According to r²SCAN+rVV10, tetragonal At1 Bi2 Cs5 [I4/mcm, no. 140] has an electrons per atom (filled shells, Cs 5p) of 6.0, a band centre from the valence band top (filled shells, Cs 5p) of -10.16 eV, an electrons per atom (filled shells, Bi 6s) of 1.8, a band centre from the valence band top (filled shells, Bi 6s) of -9.65 eV, an electrons per atom (filled shells, Bi 6p) of 4.3 and a band centre from the valence band top (filled shells, Bi 6p) of -0.94 eV.

At the DFT-r2SCAN level, hexagonal In1 Ni1 Zr1 [P-62m, no. 189] shows an electrons per atom (filled shells, Zr 4d) of 3.1, a band centre from the Fermi level (filled shells, Zr 4d) of -2.21 eV, an electrons per atom (filled shells, Ni 3d) of 8.8, a band centre from the Fermi level (filled shells, Ni 3d) of -2.12 eV, an electrons per atom (filled shells, In 5s) of 1.1 and a band centre from the Fermi level (filled shells, In 5s) of -6.43 eV.

According to r²SCAN+rVV10, tetragonal Ba4 P4 Sn1 [P4₂/nmc, no. 137] has an electrons per atom (filled shells, Ba 5p) of 6.0, a band centre from the valence band top (filled shells, Ba 5p) of -13.02 eV, an electrons per atom (filled shells, Sn 5s) of 1.3, a band centre from the valence band top (filled shells, Sn 5s) of -8.04 eV, an electrons per atom (filled shells, Sn 5p) of 2.5 and an electrons per atom (filled shells, P 3p) of 4.6.

According to DFT-r2SCAN, rhombohedral Cu3 Pd3 Se8 [R-3m, no. 166] has an electrons per atom (filled shells, Cu 3d) of 9.6, a band centre from the Fermi level (filled shells, Cu 3d) of -2.83 eV, an electrons per atom (filled shells, Pd 4d) of 8.7, a band centre from the Fermi level (filled shells, Pd 4d) of -3.99 eV, an electrons per atom (filled shells, Se 4p) of 4.5 and a band centre from the Fermi level (filled shells, Se 4p) of -3.55 eV.

At the DFT-r2SCAN level, Ba2MgIn2 [C2/m] shows an electrons per atom (filled shells, Ba 5p) of 6.0, a band centre from the Fermi level (filled shells, Ba 5p) of -14.12 eV, an electrons per atom (filled shells, In 5s) of 1.5, a band centre from the Fermi level (filled shells, In 5s) of -5.23 eV, an electrons per atom (filled shells, In 5p) of 3.1 and a band centre from the Fermi level (filled shells, In 5p) of -1.27 eV.

At the r²SCAN+rVV10 level, orthorhombic KHC₄O₄F₂ [Pbcm, no. 57] shows an electrons per atom (filled shells, O 2p) of 4.7, a band centre from the valence band top (filled shells, O 2p) of -2.73 eV, an electrons per atom (filled shells, F 2p) of 5.3 and a band centre from the valence band top (filled shells, F 2p) of -5.47 eV.

At the r²SCAN+rVV10 level, Eu4OI6 [P63mc] shows an electrons per atom (filled shells, I 5p) of 5.3 and a band centre from the valence band top (filled shells, I 5p) of -4.20 eV.

At the DFT-r2SCAN level, orthorhombic Ge2 Pd1 Pt1 [Pmc2₁, no. 26] shows an electrons per atom (filled shells, Ge 4p) of 2.6 and a band centre from the Fermi level (filled shells, Ge 4p) of -4.34 eV.